At the DFT (PBEsol) level, Chevrel-phase LiMo6Se8 in R-3 (+1% uniaxial strain along [1-100]) shows a density of states within about 0.4 eV of the Fermi level of 0.548 states/eV per atom, an energy relative to the unstrained cell of 0.206 meV/atom and a uniaxial stress, positive in tension of 0.310 GPa.
At the DFT (PBEsol) level, Nb5Ta3N8 in P3m1 (biaxially strained by +3% in the (0001) plane) shows a density of states within about 0.4 eV of the Fermi level of 0.128 states/eV per atom, an energy relative to the unstrained cell of 44.12 meV/atom and a mean in-plane stress, positive in tension of 21.13 GPa.
At the DFT-LDA level, Al3LiNi12 in P4/mmm shows a density of states within about 0.4 eV of the Fermi level of 1.046 states/eV per atom, a spin polarisation near the Fermi level of -22.29 % and a largest spin moment on one atom of 0.418 μB.
At the DFT-LDA level, HfVSiGe in Pm (on the lattice of HfTiSiGe) shows a density of states within about 0.4 eV of the Fermi level of 0.900 states/eV per atom.
At the DFT (PBEsol) level, Ga3N2P in P6_3mc (under 6 GPa) shows a density of states within about 0.4 eV of the Fermi level of 0.067 states/eV per atom.
At the DFT (PBE) level, SiSn3Se8 in Cmmm (under 1 GPa) (remark: doubtful) shows a density of states within about 0.4 eV of the Fermi level of 0.462 states/eV per atom.
According to PW91, Au4Co4YLaAs4 in Pm (+2% [100] uniaxial strain) has a density of states within about 0.4 eV of the Fermi level of 0.745 states/eV per atom, a spin polarisation near the Fermi level of -26.06 % and a largest spin moment on one atom of 0.726 μB.
According to PBE+D3(BJ), CoCuSb6 in Pmn21 (+4.5% uniaxial strain along [010]) has a density of states within about 0.4 eV of the Fermi level of 0.515 states/eV per atom, an energy relative to the unstrained cell of 6.249 meV/atom and a uniaxial stress, positive in tension of 1.950 GPa.
According to DFT (PBEsol), HfTi2Mo3N6 in P3m1 (+1.6% biaxial strain in the (0001) plane, other dimensions held) has a density of states within about 0.4 eV of the Fermi level of 0.417 states/eV per atom, an energy relative to the unstrained cell of 10.61 meV/atom and a mean in-plane stress, positive in tension of 10.46 GPa.
At the DFT (PBEsol) level, Zr4Hf4C3N5 in Cm (+5.4% [100]/[010] shear strain) shows a density of states within about 0.4 eV of the Fermi level of 0.259 states/eV per atom, an energy relative to the unstrained cell of 23.45 meV/atom and a shear stress of 11.69 GPa.
At the WC level, Al4NiCo2Mn in Pmmm (ordered variant in P4/mmm) shows a density of states within about 0.4 eV of the Fermi level of 0.553 states/eV per atom, a spin polarisation near the Fermi level of -25.51 % and a largest spin moment on one atom of 1.404 μB.
At the optB88-vdW level, In6PAs2Sb3 in Cm (biaxially strained by +1% in the (100) plane) shows a density of states within about 0.4 eV of the Fermi level of 0.443 states/eV per atom.
According to DFT (PBE), Hf5TaCN5 in P3m1 has a density of states within about 0.4 eV of the Fermi level of 0.264 states/eV per atom.
At the DFT-LDA level, ZnCdNi4O8 in F-43m shows a density of states within about 0.4 eV of the Fermi level of 0.622 states/eV per atom, a spin polarisation near the Fermi level of 50.09 % and a largest spin moment on one atom of 0.599 μB.
At the TPSS level, NbTa2TiO8 in Immm shows a density of states within about 0.4 eV of the Fermi level of 0.521 states/eV per atom.
According to DFT (PBEsol), Fe4Os4La3B6 in Fmm2 has a density of states within about 0.4 eV of the Fermi level of 0.748 states/eV per atom, a spin polarisation near the Fermi level of -25.06 % and a largest spin moment on one atom of 1.352 μB.
According to DFT-LDA, Ti3NbO8 in C2/m (+2.4% [100] uniaxial strain) (remark: doubtful) has a density of states within about 0.4 eV of the Fermi level of 0.359 states/eV per atom.
At the DFT (PBE) level, CoCrO4 in Cmcm (remark: doubtful) shows a density of states within about 0.4 eV of the Fermi level of 0.539 states/eV per atom.
According to DFT-LDA, AlMoTi2C2 in P6_3mc (biaxially strained by -3% in the (11-20) plane) has a density of states within about 0.4 eV of the Fermi level of 0.339 states/eV per atom.
At the DFT (PBE) level, WTa5C6 in Cmmm shows a density of states within about 0.4 eV of the Fermi level of 0.349 states/eV per atom.
According to DFT-LDA, Al2Ni9Pd in P4/mmm has a density of states within about 0.4 eV of the Fermi level of 1.184 states/eV per atom, a spin polarisation near the Fermi level of -27.22 % and a largest spin moment on one atom of 0.451 μB.
At the GFN1-xTB (tight binding) level, TaNb3Se8 in P2/m shows a density of states within about 0.4 eV of the Fermi level of 0.909 states/eV per atom, a shear modulus (Hill average) of 16.97 GPa and a Young's modulus (Hill average) of 46.16 GPa.
According to DFT (PBEsol), Co3PdSi8 in R-3m (under 7.5 GPa) has a density of states within about 0.4 eV of the Fermi level of 0.268 states/eV per atom.
At the optB88-vdW level, simple cubic tin (initial symmetry R-3m) shows a density of states within about 0.4 eV of the Fermi level of 0.618 states/eV per atom.